| Compound | Symmetry | System | Theory | Remark | Nearest-neighbour distance dNN of C (neighbour: Ce), charge -2 [Å] | Carbon displacement from the lattice site in the -2 charge state [Å] |
|---|---|---|---|---|---|---|
| ceria (CeO2) | Fm-3m | C on O's site | DD-RSH-CAM | this charge state isn't settled | 2.29 | 0.00 |